Computed values

- CoCu [R-3m, no. 166]: PW91 density of states within about 0.2 eV of the Fermi level 0.929 states/eV per atom, mean Fermi velocity 3.541 10⁵ m/s, spin polarisation near the Fermi level -62.93 %, largest spin moment on one atom 1.559 μB
- Cu2AuIn2 [P3m1], -1% biaxial strain in the (10-10) plane: PBEsol density of states within about 0.2 eV of the Fermi level 0.258 states/eV per atom, energy relative to the unstrained cell 1.495 meV/atom, mean in-plane stress, positive in tension -1.478 GPa
- GaAlPSb [R3m, no. 160]: rev-vdW-DF2 density of states within about 0.2 eV of the Fermi level 0.041 states/eV per atom
- AlBAs2 [P-6m2, no. 187]: PBE+D3(BJ) (remark: doubtful) density of states within about 0.2 eV of the Fermi level 0.058 states/eV per atom